Computed values

BaAl2Se2S2 (Cccm) by r²SCAN+rVV10 => rms displacement at 298 K (Se, a) 0.098 Å, rms displacement at 298 K (Se, b) 0.127 Å, rms displacement at 298 K (Se, c) 0.100 Å, rms displacement at 298 K (S, a) 0.100 Å, rms displacement at 298 K (S, b) 0.103 Å, rms displacement at 298 K (S, c) 0.122 Å
fergusonite TbNbO4 by r2SCAN meta-GGA => rms displacement at 298 K (Tb, a) 0.066 Å, rms displacement at 298 K (Tb, b) 0.064 Å, rms displacement at 298 K (Tb, c) 0.067 Å, rms displacement at 298 K (Nb, a) 0.063 Å, rms displacement at 298 K (Nb, b) 0.069 Å, rms displacement at 298 K (Nb, c) 0.059 Å
matlockite-type BaHBr by r²SCAN+rVV10 => rms displacement at 298 K (Ba, c) 0.118 Å, rms displacement at 298 K (Ba, perpendicular to c) 0.099 Å, rms displacement at 298 K (H, c) 0.168 Å, rms displacement at 298 K (H, perpendicular to c) 0.168 Å, rms displacement at 298 K (Br, c) 0.129 Å, rms displacement at 298 K (Br, perpendicular to c) 0.120 Å
Bi2Se2S (R3m) by r²SCAN+rVV10 => rms displacement at 298 K (Bi, c) 0.136 Å, rms displacement at 298 K (Bi, perpendicular to c) 0.101 Å, rms displacement at 298 K (Se, c) 0.122 Å, rms displacement at 298 K (Se, perpendicular to c) 0.097 Å, rms displacement at 298 K (S, c) 0.129 Å, rms displacement at 298 K (S, perpendicular to c) 0.101 Å
YNb3S6 (P63/mcm) by r2SCAN meta-GGA => rms displacement at 298 K (Y, c) 0.063 Å, rms displacement at 298 K (Y, perpendicular to c) 0.088 Å, rms displacement at 298 K (Nb, c) 0.063 Å, rms displacement at 298 K (Nb, perpendicular to c) 0.059 Å, rms displacement at 298 K (S, c) 0.073 Å, rms displacement at 298 K (S, perpendicular to c) 0.072 Å
Ca3ScRhO6 (R-3c) by r2SCAN meta-GGA => rms displacement at 298 K (Ca, c) 0.078 Å, rms displacement at 298 K (Ca, perpendicular to c) 0.077 Å, rms displacement at 298 K (Sc, c) 0.060 Å, rms displacement at 298 K (Sc, perpendicular to c) 0.066 Å, rms displacement at 298 K (Rh, c) 0.051 Å, rms displacement at 298 K (Rh, perpendicular to c) 0.056 Å
W5N6 (P63/mcm) by r2SCAN meta-GGA => rms displacement at 298 K (W, c) 0.037 Å, rms displacement at 298 K (W, perpendicular to c) 0.040 Å, rms displacement at 298 K (N, c) 0.053 Å, rms displacement at 298 K (N, perpendicular to c) 0.054 Å
MgMnTeO6 (P-31c) by r²SCAN+U => rms displacement at 298 K (Mg, c) 0.077 Å, rms displacement at 298 K (Mg, perpendicular to c) 0.080 Å, rms displacement at 298 K (Mn, c) 0.065 Å, rms displacement at 298 K (Mn, perpendicular to c) 0.053 Å, rms displacement at 298 K (Te, c) 0.062 Å, rms displacement at 298 K (Te, perpendicular to c) 0.050 Å